Calculated properties

The (11-20) facet of rhombohedral Hg2 S1 Te1 (R3m) (6.6 Å thick film) was studied in AM05, where its electron affinity (EA) equals 3.87 eV.
Within PBE, a sheet of HfS2 (P63mc) (4 layers) (remark: doubtful) is found to have an electron affinity (EA) of 5.26 eV.
Within PBE, the (001) surface of scheelite-type SrMoO4 (I41/a) (12.2 Å film) is found to have an electron affinity (EA) of 3.55 eV.
Within LDA, a (0001) film of N4 Si3 (~7 Å thick, outermost N replaced by P) is found to have an electron affinity (EA) of 4.63 eV.